CaMg2SbAs [P3m1] / DFT (PBEsol) / elastic tensor component C$_{33}$: 77.10 GPa / elastic tensor component C$_{44}$: 35.49 GPa / Poisson's ratio (Voigt–Reuss–Hill average): 0.228 / polycrystalline P-wave velocity: 4.878 km/s / isotropic aggregate V$_S$: 2.896 km/s / Debye temperature derived from elastic moduli: 324.9 K
In1 Mg1 Pt2 [P4/mmm, no. 123] / hybrid DFT (HSE06) / elastic tensor component C$_{33}$: 223.9 GPa / elastic tensor component C$_{44}$: 75.23 GPa / Poisson's ratio (Voigt–Reuss–Hill average): 0.314 / polycrystalline P-wave velocity: 4.230 km/s / isotropic aggregate V$_S$: 2.201 km/s / Debye temperature derived from elastic moduli: 288.2 K
Cd2 Hf3 Ru1 [P4/mmm, no. 123] / DFT (PBEsol) / elastic tensor component C$_{33}$: 141.6 GPa / elastic tensor component C$_{44}$: 67.36 GPa / Poisson's ratio (Voigt–Reuss–Hill average): 0.334 / polycrystalline P-wave velocity: 3.937 km/s / isotropic aggregate V$_S$: 1.966 km/s / Debye temperature derived from elastic moduli: 245.4 K
YCu2P2 [P-3m1] / DFT (PBEsol) / elastic tensor component C$_{33}$: 188.5 GPa / elastic tensor component C$_{44}$: 34.03 GPa / ħω_p (directional average): 5.005 eV / intraband plasma frequency ω$_p$ (E ∥ ab): 5.025 eV / Drude plasma energy ħω_p along the c axis: 4.967 eV / directionally averaged resistivity–mean free path product: 12.11 10⁻¹⁶ Ω m²